Computed values

In$_{2}$Ni$_{12}$CrV in I4/mmm by r2SCAN meta-GGA → atomic volume 11.7 Å^3/atom